Computed values

Crystal & Symmetry & System & Method & Remark & Result \\
\hline
Au2Ti & I4/mmm & - & N12 & - & density of states within about 0.4 eV of the Fermi level 0.859 states/eV per atom \\
CoNiCu2 & R3m & neutral Ni vacancy, 36-atom cell, from the pure elements & MACE-MPA-0 (machine-learned potential) & - & defect formation energy 1.6 eV \\
Pb3SSn2Te4(11-20) & R3m & 8.9 Å thick & vdW-DF2 & doubtful: it includes the strain energy of another functional's geometry & surface energy 0.2 J/m2 \\
Ta3W(0001) & R-3m & 3.8 Å thick & r2SCAN & - & mean distance to the nearest neighbour 2.535 Å; distance between the film's outermost nuclei 2.394 Å; shortest distance between two atoms 2.256 Å \\